Simulation summary

crystal  symmetry  case  theory  remark  result  expt.
hydroxylated m-HfO2(-111), OH_t = 2.3 nm⁻² and OH_br = 2.3 nm⁻² (t = terminal, br = bridging)  -  reaction O-H* + Hf(MeCp)2Me(OMe) → O-Hf(MeCp)2Me* + MeOH (first ligand exchange), surface cell area 1.31 nm²  HSE06-D3(BJ)//r²SCAN+rVV10  r2SCAN+rVV10 missed its lab check on barriers; a lower path may exist  activation barrier (from the adsorbed state) 0.66 eV; transition-state energy (relative to the separated reactants) -1.19 eV; reverse barrier (from an intermediate) 0.37 eV; overall barrier (largest rise from any state to a later one, desorption included) 0.66 eV  -
SiH4 on W(110)  -  -  RPBE//rev-vdW-DF2  the same calculation in rev-vdW-DF2 missed its lab check  adsorption energy (negative if bound) -2.10 eV  -
4H-SiC  P63mc  Si on C's site next to interstitial H, 4H polytype, charge 0, spin 1/2, on the hexagonal site of C, about Cs symmetry, nucleus: Si with 3 C at 1.85 to 1.88 Å and 1 Si at 2.19 Å, 3.81 Å from the atom with the most spin  DD-PBE0 on HSE06 geometries  this charge is never the stable one; the isotropic part lacks core polarization  isotropic ²⁹Si hyperfine coupling a -133 MHz; axial ²⁹Si hyperfine coupling b (A∥ = a + 2b) -22.7 MHz  -
bare Pt(111) surface  -  reaction [C2H3O2]* + HfCl4 → Cl* + [C2H3O2]HfCl3* at a full inhibitor layer of acetic acid (bound by AcOH → C2H3O2* + ½ H2; 7.2 per nm²), 1.67 nm² surface unit cell  rev-vdW-DF2//r²SCAN+rVV10  not checked against measurements; includes a rearrangement of the surface  reaction energy (from the separated reactants to the adsorbed products) -1.44 eV  -
amorphous In-Ga-Zn oxide (In:Ga:Zn = 1:4:1)  -  O atom (bonded to 3 Ga and 1 Zn at 1.87 to 2.46 Å), defect-free, quenched sample 1  LAK on r²SCAN geometries  such values missed their lab check; a learned potential made the glass  quadrupole coupling C_Q of ¹⁷O 2.98 MHz  -
interstitial O in amorphous In-Ga-Zn oxide (In:Ga:Zn = 1:1:2)  -  at a site where it rests at charge 0 as a peroxide ion, with O bonded to Zn at 1.98 Å, In at 2.30 Å, In at 2.33 Å, and O bonded to Zn at 2.05 Å, Zn at 2.30 Å, Fermi level at the conduction band minimum, against ½O2  DFT (r2SCAN)  a learned potential made the glass; not checked against measurements, and a related check on crystals missed; one site in one model; the holes would rather be in the valence band  formation energy (charge 0) 0.77 eV  -
gas-phase dissociation Ru(CO)4(SMe2) → Ru(CO)4 + Me2S  -  -  PBE0-D3(BJ)//ωB97X-D3(BJ)  not checked against measurements  bond dissociation energy at 0 K 1.14 eV  -
gallium zinc oxide (amorphous, 5 Ga per 1 Zn)  -  O vacancy (charge +1; the missing O was bonded to 3 Ga and 1 Zn; nearest metals Ga at 1.6 Å, Ga at 1.9 Å, Zn at 2.6 Å, Ga at 2.8 Å and Ga at 3.6 Å)  LAK on r²SCAN geometries  not checked against measurements; a learned potential made the glass; this form is never the stable one in HSE06  standard deviation of the whole ESR pattern from In, Ga and H hyperfine splittings 48.1 mT; standard deviation of the whole ESR pattern from In, Ga and H hyperfine splittings (without the nucleus that adds most) 26.3 mT; participation ratio of the spin (as a share of a cell of about 170 atoms) 0.045  -
TS3 for Zr–O bond cleavage in Zr(OH)3-OZr(OH)3 (ZrO2 cluster model) by aqueous H2PO4⁻  -  3 further explicit waters, etchant at 1 mol/L, a path on which the metal first binds the new group; at this point: Zr-O forms  ωB97M-V/SMD//B3LYP-D4  -  Zr-O Wiberg bond order (bond to the leaving group) 0.46; intrinsic atomic orbital charge on the central Zr 1.78 e; intrinsic atomic orbital charge on the leaving O -0.82 e; Zr-O Wiberg bond order (forming bond) 0.06  -
gas-phase ion-pair formation e⁻ + MeN=CH2 → H2CN⁺ (rearranged) + CH3⁻ + e⁻  -  parent molecule: N-methylmethanimine  B2GP-PLYP-D3(BJ)//ωB97X-D3(BJ)  not checked against measurements  thermochemical threshold energy at 0 K 10.39 eV  -
initially clean bixbyite In2O3(111) with 3.4 O atoms per nm² each replaced by 2 Br  -  reaction O(surface) + 2 HBr(g) → 2 Br(surface) + H2O(g), surface unit cell of 1.78 nm²  rev-vdW-DF2//r²SCAN+rVV10  not checked against measurements; a rebuilt layer, which a real surface needn't reach  mean reaction energy (from zero up to this coverage) -2.33 eV; mean reaction energy (from 1.7 per nm² up to this coverage) -1.66 eV  -
cubic Mo  Im-3m, No. 229  (312) facet, off-cut from (211), not reconstructed  r²SCAN+rVV10 on rescaled PBEsol geometries  not checked against measurements  work function 4.30 eV  Mo (Im-3m): work function 4.3 eV (clean surface)
bare α-Al2O3(0001)  -  reacted SiH2Cl2 (split into SiH2 (on O) and 2 × Cl (on Al)), coverage 0.73 per nm²  r²SCAN on r²SCAN+rVV10 geometries  other products may be lower  shift of the vacuum level by the adsorbate (relative to the adsorbate-free surface) 1.41 eV  -
Cl atom transfer from adsorbed AlCl3I to the Al-terminated Al3Ta(110) surface, leaving AlCl2I*  -  -  optB88-vdW//rev-vdW-DF2  the same calculation in rev-vdW-DF2 missed its lab check  activation barrier from the adsorbed reactant 0.72 eV  -
the reaction cyclo[CCCHCHCH]* → CHCHCHCC* on Ni/Si-terminated NiSi(111)  -  -  RPBE//rev-vdW-DF2  the surface itself rearranges  activation barrier from the adsorbed reactant 2.29 eV  -
gas-phase dissociative electron attachment e⁻ + SnHMe → SnH + CH3⁻  -  -  ωB97M-V//ωB97X-D3(BJ)  not checked against measurements  thermochemical threshold energy at 0 K 2.25 eV  -
gas-phase dissociation HfCl3(SMe)⁻ → HfCl2(SMe)⁻ + Cl  -  -  ωB97M-V//ωB97X-D3(BJ)  not checked against measurements; a ground state's spin is unsure  dissociation energy at 0 K 5.25 eV  -
excess oxygen atom in a-Ta2N  -  one structural model, bottleneck (highest saddle) of the easiest percolating pathway, distances to Ta: 1.98, 1.99, 2.20 Å, zero-point energy neglected  RPBE on rescaled r²SCAN geometries  not checked against measurements; the glass itself settled at a site, which makes this unsure; for H in metallic glasses such barriers are mostly above the measured ones; a learned potential made the glass  activation energy of diffusion 1.70 eV  -
bare Ru(0001) surface  -  reaction C3H7O* → C3H6O + H* at a full inhibitor layer of isopropanol (bound by iPrOH → C3H7O* + ½ H2; 3.8 per nm²), 1.57 nm² surface unit cell  RPBE//r²SCAN+rVV10  r2SCAN+rVV10 missed its lab check on layers' densities and losses  reaction energy (to the adsorbed products) -0.09 eV; reaction energy (to the separated products) -0.56 eV; desorption energy of the gaseous product -0.47 eV  -
Cu2O(100) with 5.6 bridging OH per nm² (a model of copper's native oxide)  -  reaction O-H* + Ru(PhEt)(Et-chd) → O-Ru(PhEt)(Et-chd·H)* (Ru(PhEt)(Et-chd) = (1-ethyl-1,4-cyclohexadiene)(ethylbenzene)ruthenium), 1.43 nm² cell  r²SCAN+rVV10  this method missed its lab check on barriers; a lower path may exist  transition-state energy (relative to the separated reactants) 0.44 eV  -
the gas-phase dissociation MoO2EtCl → MoO2Cl + C2H5  -  -  CCSD(T)//ωB97X-D3(BJ)  not checked against measurements; some of this molecule's thresholds have a large triples correction  bond dissociation energy at 0 K 2.88 eV  -
amorphous WO3 (a proxy for native W oxide) versus amorphous SiO2 at OH surface densities of 4.1 and 4.1 nm⁻² respectively  -  initial uptake of tricarbonyl(trimethylenemethane)ruthenium after the inhibitor (dimethylamino)trimethylsilane (100 Pa; a layer with a one-molecule gap in each cell wherever it stays), 10 Pa precursor partial pressure  transition-state theory on rev-vdW-DF2//r²SCAN+rVV10 (no better than guessing on published processes)  this method missed its lab check on sticking probabilities; first steps on ideal surfaces, not a film's selectivity; one patch of a glass that a learned potential made; the limits are for a further step that takes 1 s or no time; the reference surface relaxed to a lower form; the slab has a lower form; this approach missed its lab check on selectivity; uptake on SiO2 is rough; uptake on oxidised W is rough  lower limit of log10 of the uptake rate on oxidised W over that on SiO2 (250 °C) 1.7; upper limit of log10 of the uptake rate on oxidised W over that on SiO2 (250 °C) 4.2  -
reaction in which HO2⁻ in water oxidizes the silicon–silicon bond of the Si model cluster Si(OH)3-SiH3  -  1 further explicit water, etchant at 1 mol/L, multistep oxidation  r²SCAN-D4/SMD//B3LYP-D4  this method missed its lab check; with so few waters the separated reactants lie too high, so the etchant seems too reactive  Gibbs energy of the reactant complex relative to the separated reactants (25 °C) -21.5 kJ/mol; Gibbs energy of the first transition state relative to the separated reactants (Si-O forms, 25 °C) 1.9 kJ/mol; Gibbs energy of the intermediate relative to the separated reactants (adduct, 25 °C) -15.4 kJ/mol; Gibbs energy of the second transition state relative to the separated reactants (Si-O forms, Si-Si breaks, O-O breaks and H transfer, 25 °C) -25.6 kJ/mol; Gibbs energy of the product complex relative to the separated reactants (25 °C) -551.7 kJ/mol  -
hydroxylated monoclinic ZrO2(-111), with 4.5 bridging OH per nm²  -  C atom (in C12H33HfN4; bonded to 2 H, N and C; one of 4 alike) of reacted Hf(NEtMe)4 (turned into C12H33HfN4 (with H from the slab, on O and Zr)), coverage 0.75 per nm²  r²SCAN ΔSCF on r²SCAN+rVV10 geometries  not checked against measurements; other products may be lower  core-level C 1s binding-energy shift (relative to C bonded to 2 H, N and C in gaseous Hf(NEtMe)4) -0.43 eV; initial-state part of the C 1s shift (relative to C bonded to 2 H, N and C in gaseous Hf(NEtMe)4) 0.50 eV; final-state (screening) part of the C 1s shift (relative to C bonded to 2 H, N and C in gaseous Hf(NEtMe)4) -0.93 eV  -
ZnInGaO4  R3m  Hf on In's site  DD-RSH-CAM  a further charge may be stable; this method missed its lab check  highest stable charge 1 e; lowest stable charge 0.00 e  -
gas-phase dissociative electron attachment e⁻ + Mo(NtBu)2H → Mo(NtBu)H + NtBu⁻  -  -  PBE0-D3(BJ)//ωB97X-D3(BJ)  not checked against measurements; the double hybrid and the other functionals disagree  thermochemical threshold energy at 0 K 4.43 eV  -
gas-phase reaction SiI3N(CH3)2 → SiIN(CH3)2 + I2  -  -  ωB97M-V//PBE0-D3(BJ)  not checked against measurements  reaction enthalpy at 298 K 260.4 kJ/mol  -
gaseous SnF4(thf)  -  thf: tetrahydrofuran  PBE0-D3(BJ)  -  dipole moment 7.43 D; HOMO energy -9.23 eV; calculated HOMO-LUMO gap 7.21 eV; zero-point energy 335.4 kJ/mol; standard entropy at 298 K 469 J/(mol K); harmonic wavenumber of the strongest infrared band 645 cm-1  -
zinc-blende InP  F-43m  Fe on In's site  hybrid DFT (HSE06)  this method missed its lab check on levels  emission width at 300 K (electron capture at charge 0) 0.22 eV  -
single gas-phase pair of neutral Sb and Ba atoms  -  lowest-energy state found, with respect to the isolated atoms  scalar-relativistic Hartree-Fock  not checked against measurements  interaction energy (2.4 Å apart) 2.488 eV; interaction energy (2.6 Å apart) 1.089 eV  -
non-crystalline GaF3  -  reaction GaCl2* + F* + SiCl4(g) → GaCl3* + SiFCl3(g) at a top Ga atom (originally bonded to 5 F), surface unit cell of 1.39 nm²  rev-vdW-DF2//r²SCAN+rVV10  not checked against measurements; a state may be metastable; one site of one small amorphous model  reaction energy of the ligand's uptake -0.44 eV  -
single gas-phase pair of neutral C and Al atoms  -  lowest-energy state found, with respect to the isolated atoms  scalar-relativistic MP2  not checked against measurements  interaction energy (1.3 Å apart) 4.658 eV; interaction energy (1.4 Å apart) 1.700 eV; interaction energy (1.5 Å apart) -0.422 eV; interaction energy (1.6 Å apart) -1.864 eV  -